Simulation summary

r²SCAN run on (001)-oriented intermetallic NbW2Mo8 surface (C2/m), 11.9 Å film finished: surface energy = 3.49 J/m²
HSE run on cobalt indium tin antimonide Co2In2SnSb (Cm) finished: calculated band gap = 0.00 eV
r²SCAN run on lanthanum gold aluminum silicide La3AuAl3Si2 (P31m), neutral vacancy on the aluminum sublattice, 27-atom cell finished: mean outward shift of the defect site's first shell of neighbours = 0.148 Å, largest shift of a host atom = 0.284 Å
GGA-PBEsol run on yttrium nickel silicide YNi3Si2 (P63/mmc), lanthanum substitutional on yttrium, 25% La finished: density of states within about 0.4 eV of the Fermi level = 0.595 states/eV per atom